Simulation summary

| compound | symmetry | system | method | remark | result |
|---|---|---|---|---|---|
| α-quartz SiO2 | P3_221 | C–N complex (C_Si–N_O), lowest-energy structure taken separately for each charge | DD-r2SCAN | not checked against measurements | relaxation volume in charge state 0 -27.4 Å3 |
| 4H-SiC | - | B–Ga complex (B_C–Ga_Si), lowest-energy structure taken separately for each charge | r2SCAN | not checked against measurements | relaxation volume in charge state 0 8.7 Å3; dE_f/dε for biaxial strain in the (001) plane, tension positive, q = 0 -172 meV/%; strain derivative of the defect formation energy for uniaxial stress along [100] (tensile strain positive), charge state 0, minimum over defect orientations -148 meV/%; strain sensitivity of the defect formation energy under [100] uniaxial tensile stress, signed maximum over orientations (q = 0) -29 meV/% |
| c-Si | - | Ga–Cr complex (Ga_Si–Cr_i), lowest-energy structure taken separately for each charge | r2SCAN | - | relaxation volume at charge +1, Fermi level at the top of the valence band 9.7 Å3; Ω_rel for q = +1 with E_F at the conduction-band minimum 6.8 Å3; minimum dE_f/dε over defect orientations for biaxial tensile strain in the (001) plane, q = +1, E_F at the VBM -92 meV/%; (dE_f/dε_∥)_max over orientations, (001) biaxial strain, tension positive, q = +1, E_F = E_VBM -38 meV/%; minimum ∂E_form/∂ε over orientations, uniaxial tension along [110] with lateral relaxation, charge state +1, Fermi level at E_v -50 meV/%; formation energy change per unit tensile strain under [110] uniaxial stress, highest value over orientations, q = +1, E_F at the valence band maximum -2 meV/% |
| wurtzite GaN | - | In–vacancy complex (In_Ga–V_N), lowest-energy structure taken separately for each charge | r2SCAN | not checked against measurements | relaxation volume at charge +2, Fermi level at the top of the valence band 10.7 Å3; Ω_rel for q = +2 with E_F at the conduction-band minimum 22.1 Å3; sensitivity of the defect formation energy to biaxial tensile strain in the (001) plane, charge state +2, electron chemical potential at the VBM -247 meV/%; minimum ∂E_form/∂ε over orientations, uniaxial tension along [100] with lateral relaxation, charge state +2, Fermi level at E_v -109 meV/%; formation energy change per unit tensile strain under [100] uniaxial stress, highest value over orientations, q = +2, E_F at the valence band maximum -70 meV/% |
| diamond-cubic Ge | - | Ga–H complex (Ga_Ge–H_i), lowest-energy structure taken separately for each charge | HSE06 | - | relaxation volume in charge state 0 11.5 Å3; dE_f/dε for biaxial strain in the (001) plane, tension positive, q = 0 -68 meV/%; strain derivative of the defect formation energy for uniaxial stress along [110] (tensile strain positive), charge state 0, minimum over defect orientations -43 meV/%; strain sensitivity of the defect formation energy under [110] uniaxial tensile stress, signed maximum over orientations (q = 0) -23 meV/% |
| w-AlN | - | Ge–Mg complex (Ge_Al–Mg_Al), lowest-energy structure taken separately for each charge | HSE06 | not checked against measurements | relaxation volume at charge +1, Fermi level at the top of the valence band 5.8 Å3; Ω_rel for q = +1 with E_F at the conduction-band minimum 12.8 Å3; sensitivity of the defect formation energy to biaxial tensile strain in the (001) plane, charge state +1, electron chemical potential at the VBM -59 meV/%; minimum ∂E_form/∂ε over orientations, uniaxial tension along [100] with lateral relaxation, charge state +1, Fermi level at E_v -22 meV/%; formation energy change per unit tensile strain under [100] uniaxial stress, highest value over orientations, q = +1, E_F at the valence band maximum -20 meV/% |
| monoclinic HfO2 | P21/c | Ca on Hf's site next to Ta on Hf's site, in its lowest form at each charge | DD-r2SCAN | not checked against measurements | relaxation volume at charge -1, Fermi level at the top of the valence band 4.5 Å3; Ω_rel for q = -1 with E_F at the conduction-band minimum 3.2 Å3; sensitivity of the defect formation energy to biaxial tensile strain in the (001) plane, charge state -1, electron chemical potential at the VBM -111 meV/%; dE_f/dε (uniaxial stress ∥ [100], tensile ε > 0, q = -1, E_F = E_VBM) -74 meV/% |
| monoclinic ZrO2 | P21/c | La on Zr's site next to Ta on Zr's site, in its lowest form at each charge | HSE06 | not checked against measurements | relaxation volume in charge state 0 9.5 Å3; dE_f/dε for biaxial strain in the (001) plane, tension positive, q = 0 -155 meV/%; strain derivative of the defect formation energy under uniaxial tension along [100], charge state 0 -55 meV/% |